1. AsSeCl (space group P3m1): rVV10 compression modulus 34 GPa
2. V2Mn (space group I4/mmm): DFT (PBEsol) compression modulus 241 GPa
3. Cu3ZnO4 (space group P-43m): r2SCAN meta-GGA compression modulus 154 GPa
4. ordered CuIn0.5Al0.5O2 (space group P2/m): PET-OMAD-S (machine-learned potential) compression modulus 153 GPa
5. BeCdSeTe (space group I2_12_12_1): r2SCAN meta-GGA compression modulus 56 GPa
6. ordered Ba0.5Sr0.5Sn0.5Ge0.5 (space group Amm2): HSE06 hybrid DFT compression modulus 34 GPa
7. Ta3W2Ti (space group Cmm2): DFT (PBEsol) compression modulus 214 GPa
8. Sr2ScNbO6 (space group Fm-3m): DFT (PBEsol) compression modulus 164 GPa
9. MgAgInAl (space group Cm): DFT (PBEsol) compression modulus 60 GPa
10. Li2CaCl2Br2 (space group Cmmm): DFT (PBEsol) compression modulus 22 GPa
11. Al2S2Se (space group I41md): PET-MAD-S 1.6 (machine-learned potential) compression modulus 32 GPa
12. InAlS3 (space group R3m): PET-OMat-S+D3(BJ) (machine-learned potential) compression modulus 44 GPa
13. Ca2Rh3Ni (space group R-3m): HSE06 hybrid DFT compression modulus 125 GPa
14. Sc2AlN3 (space group Pmmm): DFT (PBEsol) compression modulus 222 GPa
15. CaPtLi2 (space group P4/mmm): HSE06 hybrid DFT compression modulus 38 GPa
16. Zn4Se2STe (space group Pm): BEEF-vdW (remark: doubtful: it relaxed to a cell whose proportions differ from the given one's by over 8%) compression modulus 13 GPa